Relaxed structures from a DFT study of these cases:
- a layer of atomic O on the Al/Co-terminated CoAl(110) surface; 4.4 O atoms/nm²
- subsurface interstitial O under the Al/Co-terminated CoAl(110) surface
- inward diffusion of O at the Al/Co-terminated CoAl(110) surface
- outward diffusion of O at the Al/Co-terminated CoAl(110) surface
- the transition state for diffusion of O into the Al/Co-terminated CoAl(110) surface

They can include metastable forms, forms that only their symmetry keeps from distorting, and reference structures, such as a clean host or a free molecule. Many lattices were held, and may come from another functional. Learned potentials proposed many of the starting structures, and made any amorphous part.

A slab (36 Al, 36 Co and 3 O atoms), relaxed in rev-vdW-DF2 with the first 24 atoms held:
75
Lattice="8.509 0 0 -2.8363 8.0223 0 0 0 23.5" pbc="T T F"
Al 0 0 5.5
Co 6.145 0.669 5.5
Al 3.782 1.337 5.5
Co 1.418 2.006 5.5
Al -0.945 2.674 5.5
Co 5.2 3.343 5.5
Al 2.836 4.011 5.5
Co 0.473 4.68 5.5
Al -1.891 5.348 5.5
Co 4.255 6.017 5.5
Al 1.891 6.685 5.5
Co -0.473 7.354 5.5
Co 4.255 0 7.506
Al 1.891 0.669 7.506
Co -0.473 1.337 7.506
Al 5.673 2.006 7.506
Co 3.309 2.674 7.506
Al 0.945 3.343 7.506
Co -1.418 4.011 7.506
Al 4.727 4.68 7.506
Co 2.364 5.348 7.506
Al 0 6.017 7.506
Co -2.364 6.685 7.506
Al 3.782 7.354 7.506
Al 8.508 0 9.503
Co 6.147 0.669 9.516
Al 3.783 1.338 9.5
Co 1.416 2.007 9.51
Al 7.562 2.674 9.503
Co 5.199 3.343 9.518
Al 2.838 4.013 9.504
Co 0.474 4.679 9.512
Al 6.617 5.347 9.502
Co 4.256 6.017 9.52
Al 1.894 6.685 9.502
Co -0.472 7.354 9.508
Co 4.257 0.002 11.494
Al 1.889 0.668 11.518
Co -0.474 1.339 11.502
Al 5.677 2.007 11.54
Co 3.307 2.673 11.498
Al 0.947 3.344 11.529
Co -1.416 4.01 11.502
Al 4.731 4.677 11.545
Co 2.369 5.35 11.509
Al 0.003 6.018 11.519
Co -2.362 6.684 11.499
Al 3.785 7.358 11.544
Co 6.156 0.687 13.546
Al 3.786 1.345 13.492
Co 1.405 1.989 13.509
Al -0.935 2.684 13.521
Al 2.843 4.009 13.51
Co 0.471 4.695 13.518
Al -1.885 5.346 13.503
Al 1.903 6.688 13.505
Co -0.476 7.35 13.497
Al -2.836 8.02 13.507
Co 5.219 3.336 13.557
Co 4.274 6.016 13.554
Co 4.259 0.027 15.366
Co -0.416 1.348 15.41
Co 3.254 2.624 15.395
Co -1.346 4.064 15.417
Co 2.373 5.357 15.429
Co 6.125 6.663 15.402
Al 0.969 3.358 15.61
Al 1.893 0.704 15.684
Al 4.661 4.669 15.735
Al 0.075 6.004 15.693
Al 3.768 7.302 15.724
Al 5.615 2.031 15.922
O -0.978 7.166 16.627
O 6.742 0.827 16.67
O 5.814 3.65 16.707

A slab (36 Al, 36 Co and 3 O atoms), relaxed in rev-vdW-DF2 with the first 24 atoms held:
75
Lattice="8.509 0 0 -2.8363 8.0223 0 0 0 23.5" pbc="T T F"
Al 0 0 5.5
Co 6.145 0.669 5.5
Al 3.782 1.337 5.5
Co 1.418 2.006 5.5
Al -0.945 2.674 5.5
Co 5.2 3.343 5.5
Al 2.836 4.011 5.5
Co 0.473 4.68 5.5
Al -1.891 5.348 5.5
Co 4.255 6.017 5.5
Al 1.891 6.685 5.5
Co -0.473 7.354 5.5
Co 4.255 0 7.506
Al 1.891 0.669 7.506
Co -0.473 1.337 7.506
Al 5.673 2.006 7.506
Co 3.309 2.674 7.506
Al 0.945 3.343 7.506
Co -1.418 4.011 7.506
Al 4.727 4.68 7.506
Co 2.364 5.348 7.506
Al 0 6.017 7.506
Co -2.364 6.685 7.506
Al 3.782 7.354 7.506
Co 6.146 0.669 9.524
Al 3.787 1.339 9.503
Co 1.418 2.006 9.502
Al 7.56 2.673 9.503
Co 5.201 3.343 9.524
Al 2.842 4.013 9.503
Co 0.473 4.68 9.502
Al 6.614 5.347 9.503
Co 4.255 6.017 9.524
Al 1.896 6.687 9.503
Co -0.473 7.354 9.502
Al 5.669 8.021 9.503
Co 4.257 0.001 11.499
Al 1.893 0.67 11.506
Co -0.473 1.337 11.498
Co 3.312 2.675 11.499
Al 0.948 3.344 11.506
Co -1.419 4.011 11.498
Co 2.366 5.35 11.499
Al 0.002 6.018 11.506
Co -2.364 6.685 11.498
Al 5.678 2.007 11.562
Al 4.732 4.682 11.562
Al 3.787 7.356 11.562
Al 0.01 0.003 13.513
Al 3.798 1.344 13.507
Co 1.41 2.003 13.47
Al -0.936 2.677 13.513
Al 2.852 4.018 13.507
Co 0.465 4.677 13.47
Al -1.881 5.351 13.513
Al 1.907 6.692 13.506
Co -0.481 7.351 13.47
Co 6.164 0.675 13.587
Co 5.219 3.35 13.587
Co 4.273 6.024 13.587
Co -0.397 1.364 15.422
Co 3.231 2.648 15.398
Co -1.342 4.038 15.422
Co 2.286 5.322 15.398
Co -2.288 6.712 15.422
Co 1.34 7.996 15.398
Al 1.896 0.671 15.568
Al 0.951 3.345 15.568
Al 0.006 6.019 15.568
Al 5.555 1.966 15.948
Al 4.61 4.641 15.947
Al 3.665 7.315 15.948
O 6.796 0.901 16.7
O 5.849 3.574 16.699
O 4.904 6.248 16.7

A slab (36 Al, 36 Co and 3 O atoms), relaxed in rev-vdW-DF2 with the first 24 atoms held:
75
Lattice="8.509 0 0 -2.8363 8.0223 0 0 0 23.5" pbc="T T F"
Al 0 0 5.5
Co 6.145 0.669 5.5
Al 3.782 1.337 5.5
Co 1.418 2.006 5.5
Al -0.945 2.674 5.5
Co 5.2 3.343 5.5
Al 2.836 4.011 5.5
Co 0.473 4.68 5.5
Al -1.891 5.348 5.5
Co 4.255 6.017 5.5
Al 1.891 6.685 5.5
Co -0.473 7.354 5.5
Co 4.255 0 7.506
Al 1.891 0.669 7.506
Co -0.473 1.337 7.506
Al 5.673 2.006 7.506
Co 3.309 2.674 7.506
Al 0.945 3.343 7.506
Co -1.418 4.011 7.506
Al 4.727 4.68 7.506
Co 2.364 5.348 7.506
Al 0 6.017 7.506
Co -2.364 6.685 7.506
Al 3.782 7.354 7.506
Al 8.505 0 9.503
Co 6.145 0.669 9.521
Al 3.785 1.338 9.5
Co 1.417 2.007 9.504
Al 7.56 2.673 9.505
Co 5.201 3.343 9.523
Al 2.84 4.015 9.503
Co 0.473 4.679 9.508
Al 6.616 5.346 9.504
Co 4.256 6.017 9.522
Al 1.896 6.685 9.503
Co -0.472 7.353 9.502
Al 1.888 0.668 11.501
Co 8.032 1.339 11.503
Co 3.309 2.676 11.494
Al 0.947 3.347 11.517
Co -1.414 4.01 11.509
Co 2.369 5.351 11.51
Al 0.005 6.014 11.511
Co -2.364 6.684 11.494
Co 1.42 8.021 11.493
Al 5.679 2.007 11.553
Al 4.73 4.678 11.554
Al 3.783 7.357 11.555
Al 8.504 0 13.506
Al 3.79 1.344 13.473
Co 1.41 1.993 13.476
Al -0.936 2.681 13.537
Al 2.847 4.008 13.518
Co 0.485 4.691 13.507
Al -1.886 5.344 13.504
Al 1.901 6.694 13.52
Co -0.476 7.354 13.463
Co 6.155 0.679 13.584
Co 5.216 3.344 13.58
Co 4.259 6.015 13.572
Co 4.175 0.046 15.373
Co -0.376 1.344 15.434
Co 3.271 2.597 15.38
Co -1.326 4.082 15.438
Co 2.318 5.324 15.439
Co -2.273 6.705 15.373
Al 1.889 0.667 15.6
Al 0.972 3.336 15.564
Al 0.037 6.047 15.579
Al 4.712 4.634 15.799
Al 3.739 7.376 15.801
Al 5.625 1.99 15.976
O 6.811 0.868 16.742
O 5.846 3.608 16.74
O 3.751 5.836 16.716

A slab (36 Al, 36 Co and 3 O atoms), relaxed in rev-vdW-DF2 with the first 24 atoms held:
75
Lattice="8.509 0 0 -2.8363 8.0223 0 0 0 23.5" pbc="T T F"
Al 0 0 5.5
Co 6.145 0.669 5.5
Al 3.782 1.337 5.5
Co 1.418 2.006 5.5
Al -0.945 2.674 5.5
Co 5.2 3.343 5.5
Al 2.836 4.011 5.5
Co 0.473 4.68 5.5
Al -1.891 5.348 5.5
Co 4.255 6.017 5.5
Al 1.891 6.685 5.5
Co -0.473 7.354 5.5
Co 4.255 0 7.506
Al 1.891 0.669 7.506
Co -0.473 1.337 7.506
Al 5.673 2.006 7.506
Co 3.309 2.674 7.506
Al 0.945 3.343 7.506
Co -1.418 4.011 7.506
Al 4.727 4.68 7.506
Co 2.364 5.348 7.506
Al 0 6.017 7.506
Co -2.364 6.685 7.506
Al 3.782 7.354 7.506
Co 6.146 0.669 9.524
Al 3.785 1.341 9.502
Co 1.419 2.005 9.508
Al 7.562 2.672 9.504
Co 5.202 3.343 9.523
Al 2.842 4.01 9.503
Co 0.474 4.679 9.502
Al 6.614 5.348 9.503
Co 4.254 6.017 9.522
Al 1.894 6.686 9.5
Co -0.474 7.356 9.504
Al 5.67 8.021 9.505
Co 4.255 0.003 11.493
Al 1.893 0.672 11.519
Co -0.468 1.336 11.509
Co 3.316 2.676 11.51
Al 0.952 3.34 11.511
Co -1.417 4.01 11.494
Co 2.366 5.347 11.492
Al -0.003 6.018 11.502
Co 6.141 6.688 11.504
Al 5.677 2.004 11.556
Al 4.729 4.683 11.556
Al 3.788 7.356 11.553
Al 0.009 0.007 13.538
Al 3.792 1.332 13.517
Co 1.432 2.017 13.508
Al -0.939 2.67 13.503
Al 2.848 4.02 13.519
Co 0.47 4.681 13.464
Al 6.613 5.348 13.506
Al 1.899 6.692 13.468
Co -0.482 7.342 13.477
Co 6.162 0.67 13.583
Co 5.205 3.34 13.573
Co 4.264 6.028 13.584
Co -0.378 1.411 15.438
Co 3.265 2.652 15.437
Co -1.328 4.029 15.371
Co 2.286 5.398 15.371
Co -2.266 6.693 15.432
Co 1.383 7.941 15.376
Al 1.92 0.662 15.566
Al 0.985 3.377 15.579
Al -0.002 6.014 15.6
Al 5.655 1.955 15.804
Al 4.684 4.703 15.802
Al 3.734 7.345 15.985
O 6.801 0.941 16.746
O 4.696 3.162 16.716
O 4.92 6.217 16.74

A slab (36 Al, 36 Co and 3 O atoms), relaxed in rev-vdW-DF2 with the first 24 atoms held:
75
Lattice="8.509 0 0 -2.8363 8.0223 0 0 0 23.5" pbc="T T F"
Al 0 0 5.5
Co 6.145 0.669 5.5
Al 3.782 1.337 5.5
Co 1.418 2.006 5.5
Al -0.945 2.674 5.5
Co 5.2 3.343 5.5
Al 2.836 4.011 5.5
Co 0.473 4.68 5.5
Al -1.891 5.348 5.5
Co 4.255 6.017 5.5
Al 1.891 6.685 5.5
Co -0.473 7.354 5.5
Co 4.255 0 7.506
Al 1.891 0.669 7.506
Co -0.473 1.337 7.506
Al 5.673 2.006 7.506
Co 3.309 2.674 7.506
Al 0.945 3.343 7.506
Co -1.418 4.011 7.506
Al 4.727 4.68 7.506
Co 2.364 5.348 7.506
Al 0 6.017 7.506
Co -2.364 6.685 7.506
Al 3.782 7.354 7.506
Co 6.145 0.668 9.522
Al 3.783 1.342 9.505
Co 1.42 2.006 9.512
Al 7.562 2.674 9.499
Co 5.2 3.343 9.52
Al 2.841 4.01 9.507
Co 0.476 4.679 9.506
Al 6.615 5.349 9.5
Co 4.253 6.016 9.52
Al 1.894 6.685 9.504
Co -0.474 7.356 9.509
Al 5.671 8.019 9.498
Co 4.246 0.006 11.504
Al 1.891 0.671 11.524
Co -0.469 1.329 11.493
Al 5.672 2.003 11.542
Co 3.315 2.677 11.523
Al 0.95 3.341 11.518
Co 7.087 4.012 11.491
Al 4.727 4.679 11.544
Co 2.367 5.342 11.508
Al 0.007 6.021 11.503
Co 6.138 6.687 11.503
Al 3.778 7.353 11.544
Al -1.829 5.382 13.449
Al 8.498 0.02 13.517
Al 3.779 1.331 13.538
Co 1.433 2.005 13.517
Al -0.926 2.64 13.464
Co 0.441 4.671 13.486
Al 1.871 6.692 13.475
Co -0.502 7.354 13.519
Co 6.137 0.661 13.555
Co 5.193 3.299 13.568
Al 2.804 4.011 13.559
Co 4.22 6.044 13.569
O 5.576 4.87 14.881
Co 8.002 1.374 15.434
Co -1.336 3.856 15.397
Co 2.206 5.408 15.387
Co 1.388 7.955 15.417
Co 3.243 2.629 15.473
Co -2.366 6.797 15.483
Al 1.882 0.673 15.635
Al -0.054 6.019 15.635
Al 0.964 3.356 15.657
Al 5.632 1.898 15.83
Al 3.682 7.373 15.856
Al 4.314 4.765 16.263
O 4.683 3.107 16.783
O 4.833 6.383 16.871

A slab (36 Al, 36 Co and 3 O atoms), relaxed in rev-vdW-DF2 with the first 24 atoms held:
75
Lattice="8.509 0 0 -2.8363 8.0223 0 0 0 23.5" pbc="T T F"
Al 0 0 5.5
Co 6.145 0.669 5.5
Al 3.782 1.337 5.5
Co 1.418 2.006 5.5
Al -0.945 2.674 5.5
Co 5.2 3.343 5.5
Al 2.836 4.011 5.5
Co 0.473 4.68 5.5
Al -1.891 5.348 5.5
Co 4.255 6.017 5.5
Al 1.891 6.685 5.5
Co -0.473 7.354 5.5
Co 4.255 0 7.506
Al 1.891 0.669 7.506
Co -0.473 1.337 7.506
Al 5.673 2.006 7.506
Co 3.309 2.674 7.506
Al 0.945 3.343 7.506
Co -1.418 4.011 7.506
Al 4.727 4.68 7.506
Co 2.364 5.348 7.506
Al 0 6.017 7.506
Co -2.364 6.685 7.506
Al 3.782 7.354 7.506
Al 8.506 -0.001 9.497
Co 6.143 0.667 9.52
Al 3.783 1.337 9.508
Co 1.42 2.007 9.51
Al 7.561 2.673 9.498
Co 5.199 3.341 9.517
Al 2.838 4.011 9.508
Co 0.475 4.679 9.51
Al 6.616 5.347 9.499
Co 4.251 6.017 9.519
Al 1.893 6.687 9.508
Co -0.473 7.354 9.51
Co 4.247 0.001 11.522
Al 1.888 0.669 11.519
Co 8.03 1.333 11.491
Al 5.669 2 11.544
Co 3.312 2.672 11.515
Al 0.941 3.34 11.518
Co 7.084 4.008 11.495
Al 4.726 4.679 11.526
Co 2.363 5.348 11.521
Al 0.015 6.021 11.511
Co 6.141 6.686 11.495
Al 3.774 7.356 11.543
Al -1.792 5.388 13.428
Al 8.493 0.015 13.495
Al 3.771 1.337 13.542
Co 1.399 1.992 13.489
Al 7.56 2.648 13.497
Al 2.797 3.997 13.531
Co 0.44 4.653 13.512
Al 1.872 6.676 13.539
Co -0.497 7.366 13.525
Co 6.13 0.661 13.564
Co 5.176 3.311 13.556
Co 4.213 6.029 13.552
O 5.52 4.965 14.752
Co 8.009 1.318 15.418
Co 3.19 2.667 15.436
Co 2.266 5.286 15.437
Co -1.352 3.916 15.462
Co -2.368 6.812 15.47
Co 1.383 8.003 15.458
Al -0.011 6.019 15.629
Al 1.89 0.674 15.666
Al 0.915 3.317 15.663
Al 5.569 1.938 15.821
Al 3.661 7.344 15.825
Al 4.526 4.608 16.321
O 5.809 3.429 16.818
O 4.782 6.332 16.82

A slab (36 Al, 36 Co and 3 O atoms), relaxed in rev-vdW-DF2 with the first 24 atoms held:
75
Lattice="8.509 0 0 -2.8363 8.0223 0 0 0 23.5" pbc="T T F"
Al 0 0 5.5
Co 6.145 0.669 5.5
Al 3.782 1.337 5.5
Co 1.418 2.006 5.5
Al -0.945 2.674 5.5
Co 5.2 3.343 5.5
Al 2.836 4.011 5.5
Co 0.473 4.68 5.5
Al -1.891 5.348 5.5
Co 4.255 6.017 5.5
Al 1.891 6.685 5.5
Co -0.473 7.354 5.5
Co 4.255 0 7.506
Al 1.891 0.669 7.506
Co -0.473 1.337 7.506
Al 5.673 2.006 7.506
Co 3.309 2.674 7.506
Al 0.945 3.343 7.506
Co -1.418 4.011 7.506
Al 4.727 4.68 7.506
Co 2.364 5.348 7.506
Al 0 6.017 7.506
Co -2.364 6.685 7.506
Al 3.782 7.354 7.506
Al -0.002 0.023 9.477
Co 6.143 0.674 9.534
Al 3.79 1.339 9.516
Co 1.421 2.019 9.51
Al 7.554 2.674 9.519
Co 5.197 3.341 9.536
Al 2.838 4.018 9.511
Co 0.468 4.666 9.499
Al -1.88 5.326 9.474
Co 4.262 6.018 9.521
Al 1.898 6.68 9.511
Co -0.442 7.363 9.492
Co -2.154 6.746 11.323
Al 1.92 0.703 11.52
Co 8.036 1.324 11.517
Co 3.307 2.683 11.526
Al 0.918 3.334 11.531
Co 7.07 4.031 11.527
Co 2.324 5.32 11.515
Al 0.039 5.999 11.531
Al 5.671 2.012 11.597
Al 4.711 4.678 11.579
Al 3.74 7.366 11.551
Co 1.425 8.02 11.55
O 5.002 6.349 12.567
Co 1.375 1.972 13.507
Al 7.519 2.659 13.535
Al 2.761 3.963 13.536
Co 0.414 4.655 13.537
Co -0.51 7.351 13.521
Al 5.642 7.989 13.537
Co 6.111 0.653 13.643
Al 3.763 1.335 13.562
Co 5.165 3.351 13.629
Al 6.598 5.342 13.603
Al 1.851 6.661 13.569
Co 4.099 5.836 14.146
Co 7.98 1.278 15.421
Co 3.209 2.678 15.461
Co -1.389 3.99 15.492
Co 2.24 5.267 15.526
Co -2.363 6.755 15.538
Co 1.411 8.014 15.503
Al 1.891 0.674 15.639
Al 0.882 3.277 15.626
Al -0.048 6.035 15.635
Al 5.6 1.978 15.822
Al 3.682 7.348 16.047
Al 4.61 4.71 16.272
O 5.797 3.485 16.822
O 4.913 6.359 16.982

A slab (36 Al, 36 Co and 3 O atoms), relaxed in rev-vdW-DF2 with the first 24 atoms held:
75
Lattice="8.509 0 0 -2.8363 8.0223 0 0 0 23.5" pbc="T T F"
Al 0 0 5.5
Co 6.145 0.669 5.5
Al 3.782 1.337 5.5
Co 1.418 2.006 5.5
Al -0.945 2.674 5.5
Co 5.2 3.343 5.5
Al 2.836 4.011 5.5
Co 0.473 4.68 5.5
Al -1.891 5.348 5.5
Co 4.255 6.017 5.5
Al 1.891 6.685 5.5
Co -0.473 7.354 5.5
Co 4.255 0 7.506
Al 1.891 0.669 7.506
Co -0.473 1.337 7.506
Al 5.673 2.006 7.506
Co 3.309 2.674 7.506
Al 0.945 3.343 7.506
Co -1.418 4.011 7.506
Al 4.727 4.68 7.506
Co 2.364 5.348 7.506
Al 0 6.017 7.506
Co -2.364 6.685 7.506
Al 3.782 7.354 7.506
Al 8.502 0.005 9.511
Co 6.138 0.666 9.526
Al 3.774 1.357 9.476
Co 1.422 2.02 9.496
Al 7.561 2.668 9.512
Co 5.201 3.346 9.535
Al 2.845 4.015 9.516
Co 0.469 4.667 9.509
Al 6.61 5.344 9.514
Co 4.256 6.014 9.537
Al 1.895 6.663 9.476
Co -0.5 7.343 9.493
Co 1.22 7.948 11.333
Al 1.86 0.684 11.514
Co -0.433 1.361 11.516
Co 3.326 2.662 11.516
Al 0.968 3.355 11.528
Co 7.091 4.004 11.534
Co 2.365 5.369 11.516
Al -0.026 5.977 11.523
Co 6.14 6.682 11.535
Al 5.695 2.028 11.573
Al 4.735 4.682 11.598
Al 3.815 7.354 11.573
O 5.383 0.402 12.593
Al 0.087 0.008 13.539
Co 1.472 2.02 13.507
Al -0.873 2.723 13.545
Al 2.889 4.036 13.514
Co 0.502 4.697 13.514
Co -0.43 7.365 13.503
Al 3.838 1.349 13.562
Al -1.849 5.365 13.585
Al 1.939 6.703 13.553
Co 5.253 3.369 13.653
Co 4.316 6.034 13.651
Co 6.401 0.758 14.168
Co 3.281 2.708 15.434
Co 2.365 5.328 15.433
Co -0.299 1.378 15.485
Co -1.285 4.028 15.492
Co -2.247 6.775 15.496
Co 1.472 8.02 15.53
Al 2.014 0.682 15.635
Al 1.006 3.385 15.626
Al 0.062 6.046 15.622
Al 5.577 2.023 15.984
Al 3.73 7.282 15.994
Al 4.721 4.688 16.052
O 5.924 3.567 16.833
O 4.976 6.309 16.844

A slab (36 Al, 36 Co and 3 O atoms), relaxed in rev-vdW-DF2 with the first 24 atoms held:
75
Lattice="8.509 0 0 -2.8363 8.0223 0 0 0 23.5" pbc="T T F"
Al 0 0 5.5
Co 6.145 0.669 5.5
Al 3.782 1.337 5.5
Co 1.418 2.006 5.5
Al -0.945 2.674 5.5
Co 5.2 3.343 5.5
Al 2.836 4.011 5.5
Co 0.473 4.68 5.5
Al -1.891 5.348 5.5
Co 4.255 6.017 5.5
Al 1.891 6.685 5.5
Co -0.473 7.354 5.5
Co 4.255 0 7.506
Al 1.891 0.669 7.506
Co -0.473 1.337 7.506
Al 5.673 2.006 7.506
Co 3.309 2.674 7.506
Al 0.945 3.343 7.506
Co -1.418 4.011 7.506
Al 4.727 4.68 7.506
Co 2.364 5.348 7.506
Al 0 6.017 7.506
Co -2.364 6.685 7.506
Al 3.782 7.354 7.506
Co 6.147 0.669 9.528
Al 3.788 1.336 9.502
Co 1.418 2.006 9.501
Al 7.558 2.676 9.504
Co 5.199 3.342 9.526
Al 2.84 4.013 9.5
Co 0.472 4.682 9.503
Al 6.614 5.344 9.501
Co 4.254 6.016 9.526
Al 1.895 6.689 9.503
Co -0.472 7.351 9.502
Al 5.669 8.021 9.501
Al 1.899 0.669 11.498
Co -0.471 1.338 11.497
Co 3.309 2.673 11.49
Al 0.937 3.344 11.504
Co 7.085 4.016 11.508
Co 2.358 5.349 11.495
Al -0.002 6.015 11.513
Co -2.36 6.681 11.491
Co 1.425 8.021 11.508
Al 5.676 2.004 11.566
Al 4.727 4.687 11.563
Al 3.784 7.346 11.567
Al 3.803 1.352 13.513
Co 1.42 2.001 13.467
Al 7.546 2.667 13.519
Al 2.837 4.016 13.472
Co 0.447 4.666 13.486
Al 6.604 5.362 13.544
Al 1.893 6.675 13.521
Co -0.459 7.373 13.472
Al -2.828 8.017 13.465
Co 6.163 0.643 13.593
Co 5.199 3.354 13.567
Co 4.253 6.015 13.625
Co 4.326 0.03 15.434
Co 8.048 1.272 15.382
Co 3.247 2.722 15.388
Co 2.228 5.217 15.388
Co -2.218 6.858 15.401
Al 0.869 3.28 15.547
Co -1.397 4.023 15.451
Al 0.011 6.042 15.537
Al 1.999 0.735 15.57
Al 5.653 2.012 15.766
Al 3.643 7.221 16.159
Al 5.031 5.064 16.541
O 5.764 3.499 16.831
O 3.316 5.441 16.835
O 5.276 6.841 16.965

A slab (36 Al, 36 Co and 3 O atoms), relaxed in rev-vdW-DF2 with the first 24 atoms held:
75
Lattice="8.509 0 0 -2.8363 8.0223 0 0 0 23.5" pbc="T T F"
Al 0 0 5.5
Co 6.145 0.669 5.5
Al 3.782 1.337 5.5
Co 1.418 2.006 5.5
Al -0.945 2.674 5.5
Co 5.2 3.343 5.5
Al 2.836 4.011 5.5
Co 0.473 4.68 5.5
Al -1.891 5.348 5.5
Co 4.255 6.017 5.5
Al 1.891 6.685 5.5
Co -0.473 7.354 5.5
Co 4.255 0 7.506
Al 1.891 0.669 7.506
Co -0.473 1.337 7.506
Al 5.673 2.006 7.506
Co 3.309 2.674 7.506
Al 0.945 3.343 7.506
Co -1.418 4.011 7.506
Al 4.727 4.68 7.506
Co 2.364 5.348 7.506
Al 0 6.017 7.506
Co -2.364 6.685 7.506
Al 3.782 7.354 7.506
Co 6.148 0.67 9.525
Al 3.787 1.336 9.5
Co 1.419 2.002 9.508
Al 7.561 2.674 9.508
Co 5.203 3.341 9.52
Al 2.84 4.008 9.494
Co 0.472 4.682 9.505
Al 6.616 5.348 9.505
Co 4.253 6.018 9.52
Al 1.892 6.693 9.496
Co -0.474 7.355 9.512
Al 5.672 8.02 9.507
Co 4.262 0.006 11.507
Al 1.899 0.665 11.528
Co -0.469 1.332 11.51
Co 3.315 2.67 11.487
Al 0.943 3.334 11.507
Co 7.088 4.015 11.51
Al 4.738 4.68 11.541
Co 2.358 5.351 11.468
Al -0.005 6.027 11.522
Co -2.36 6.684 11.513
Al 5.677 2.009 11.56
Al 3.789 7.357 11.554
Al 2.832 4.046 13.422
Al 0.018 0 13.519
Al 3.8 1.348 13.519
Co 1.444 2.004 13.511
Al 7.561 2.662 13.508
Co 0.442 4.662 13.473
Al 1.911 6.66 13.464
Co -0.442 7.38 13.546
Co 6.139 0.675 13.609
Co 5.192 3.351 13.583
Al -1.885 5.365 13.56
Co 4.29 6.014 13.556
Co -0.439 1.329 15.412
Co 3.163 2.943 15.405
Co -1.372 3.969 15.432
Co 2.348 5.305 15.359
Co -2.214 6.812 15.478
Co 1.538 7.754 15.484
Al 2.007 0.736 15.649
Al 0.883 3.357 15.588
Al 0.009 5.94 15.597
Al 5.532 1.901 15.779
Al 3.834 7.32 15.759
Al 4.737 4.728 15.961
O 3.721 1.344 16.329
O 5.783 3.436 16.69
O 4.949 6.317 16.774

A slab (36 Al, 36 Co and 3 O atoms), relaxed in rev-vdW-DF2 with the first 24 atoms held:
75
Lattice="8.509 0 0 -2.8363 8.0223 0 0 0 23.5" pbc="T T F"
Al 0 0 5.5
Co 6.145 0.669 5.5
Al 3.782 1.337 5.5
Co 1.418 2.006 5.5
Al -0.945 2.674 5.5
Co 5.2 3.343 5.5
Al 2.836 4.011 5.5
Co 0.473 4.68 5.5
Al -1.891 5.348 5.5
Co 4.255 6.017 5.5
Al 1.891 6.685 5.5
Co -0.473 7.354 5.5
Co 4.255 0 7.506
Al 1.891 0.669 7.506
Co -0.473 1.337 7.506
Al 5.673 2.006 7.506
Co 3.309 2.674 7.506
Al 0.945 3.343 7.506
Co -1.418 4.011 7.506
Al 4.727 4.68 7.506
Co 2.364 5.348 7.506
Al 0 6.017 7.506
Co -2.364 6.685 7.506
Al 3.782 7.354 7.506
Al 8.503 0.002 9.504
Co 6.145 0.669 9.526
Al 3.786 1.339 9.502
Co 1.417 2.007 9.505
Al 7.561 2.669 9.506
Co 5.202 3.343 9.524
Al 2.84 4.013 9.499
Co 0.473 4.677 9.504
Al 6.615 5.347 9.501
Co 4.255 6.017 9.523
Al 1.896 6.685 9.504
Co -0.473 7.354 9.503
Co 4.255 0.003 11.498
Al 1.884 0.675 11.503
Co 8.032 1.335 11.52
Co 3.308 2.681 11.498
Al 0.945 3.337 11.514
Co -1.414 4.008 11.5
Al 4.727 4.679 11.55
Co 2.369 5.34 11.501
Al 0.006 6.015 11.503
Co -2.364 6.688 11.495
Al 5.673 2.01 11.561
Al 3.785 7.35 11.559
Al 3.775 1.352 13.485
Co 1.413 1.995 13.498
Al 7.553 2.681 13.536
Al 2.839 3.998 13.544
Co 0.486 4.671 13.482
Al -1.885 5.346 13.469
Al 1.905 6.684 13.487
Co -0.484 7.369 13.459
Al 5.66 8.006 13.535
Co 6.14 0.671 13.58
Co 5.192 3.358 13.588
Co 4.261 5.996 13.582
Co 4.256 0.037 15.357
Co 3.217 2.568 15.441
Co 2.283 5.346 15.418
Co 8.017 1.327 15.459
Co -1.35 4.157 15.462
Al 0.1 6.087 15.498
Co -2.232 6.595 15.461
Al 1.851 0.627 15.579
Al 0.924 3.333 15.581
Al 5.733 2.049 15.765
Al 3.827 7.359 15.767
Al 4.506 4.589 16.391
O 6.139 5.167 16.679
O 4.509 2.873 16.837
O 3.443 5.933 16.84

A slab (36 Al, 36 Co and 3 O atoms), relaxed in rev-vdW-DF2 with the first 24 atoms held:
75
Lattice="8.509 0 0 -2.8363 8.0223 0 0 0 23.5" pbc="T T F"
Al 0 0 5.5
Co 6.145 0.669 5.5
Al 3.782 1.337 5.5
Co 1.418 2.006 5.5
Al -0.945 2.674 5.5
Co 5.2 3.343 5.5
Al 2.836 4.011 5.5
Co 0.473 4.68 5.5
Al -1.891 5.348 5.5
Co 4.255 6.017 5.5
Al 1.891 6.685 5.5
Co -0.473 7.354 5.5
Co 4.255 0 7.506
Al 1.891 0.669 7.506
Co -0.473 1.337 7.506
Al 5.673 2.006 7.506
Co 3.309 2.674 7.506
Al 0.945 3.343 7.506
Co -1.418 4.011 7.506
Al 4.727 4.68 7.506
Co 2.364 5.348 7.506
Al 0 6.017 7.506
Co -2.364 6.685 7.506
Al 3.782 7.354 7.506
Co 6.146 0.669 9.519
Al 3.782 1.339 9.506
Co 1.416 2.006 9.51
Al 7.56 2.678 9.498
Co 5.198 3.345 9.521
Al 2.837 4.011 9.505
Co 0.473 4.681 9.511
Al 6.617 5.347 9.499
Co 4.253 6.013 9.519
Al 1.892 6.685 9.505
Co -0.47 7.352 9.509
Al 5.672 8.017 9.497
Al 1.895 0.662 11.514
Co -0.474 1.338 11.481
Al 5.663 2.013 11.54
Co 3.305 2.68 11.51
Al 0.944 3.352 11.525
Co -1.42 4.019 11.502
Co 2.362 5.343 11.51
Al -0.003 6.013 11.532
Co 6.147 6.677 11.493
Al 3.78 7.341 11.539
Co 1.416 8.019 11.505
Al 4.724 4.679 11.556
Al 8.489 0.021 13.448
Co 6.12 0.655 13.525
Al 3.783 1.335 13.509
Co 1.446 2.013 13.493
Al 7.561 2.645 13.456
Al 2.836 4.031 13.548
Co 0.452 4.686 13.546
Al 6.598 5.343 13.541
Al 1.887 6.669 13.506
Co -0.492 7.34 13.519
Co 5.202 3.361 13.579
Co 4.267 6.003 13.587
Co -0.464 1.336 15.388
Co 3.318 2.66 15.436
Co -1.234 3.774 15.449
Co -2.365 6.989 15.436
Co 1.382 7.976 15.394
Co 2.247 5.374 15.476
Al 1.94 0.752 15.622
Al 1.033 3.303 15.613
Al 5.692 1.912 15.735
Al -0.086 5.999 15.66
Al 3.753 7.405 15.739
Al 4.914 4.777 15.969
O -1.822 5.376 16.36
O 4.72 3.135 16.666
O 3.686 5.864 16.694
